Simulation summary

(11-20) InGa2P3 surface (space group P3m1, no. 156), 3.9 Å thick; PBEsol+D3; electron affinity χ: 3.8 eV
GeSb2SeTe3, 2D form; DFT-LDA (remark: doubtful); electron affinity χ: 4.3 eV
SiS2 (space group P4_2/nmc, no. 137), 2D form, number of layers: 4; DFT-LDA; electron affinity χ: 4.3 eV
(100) ordered In0.5Ga0.5S surface (space group Pmn2_1, no. 31), 7.6 Å thick; DFT (PBE); electron affinity χ: 4.5 eV
Zr2TiSnN4Cl4 (space group Fmm2), sheet, 1 layer; hybrid DFT (HSE06); electron affinity χ: 4.9 eV
Hf2ZrTiS8, sheet; DFT (PBEsol); electron affinity χ: 5.5 eV
(100) CaZnBiF surface (space group P4/nmm, no. 129), 8.4 Å thick; PBEsol+D3(BJ); electron affinity χ: 2.7 eV
(100) Ga2NAs surface (space group Pmn2_1, no. 31), 3.6 Å thick; PBEsol+D3(BJ); electron affinity χ: 3.5 eV
(11-20) ordered Cd0.5Hg0.5S0.75Se0.25 surface (space group P3m1, no. 156), 8.5 Å thick; DFT (PBEsol); electron affinity χ: 4.7 eV
(11-20) 3R-CuInO2 surface, 6.6 Å thick; DFT (PBEsol); electron affinity χ: 4.4 eV
Cd2SnO4, (010) film, about 10 Å thick; PBEsol+U; electron affinity χ: 5.3 eV
TiSnO4 (space group I-4m2), (100) surface, 7.8 Å film; hybrid DFT (HSE06); electron affinity χ: 4.1 eV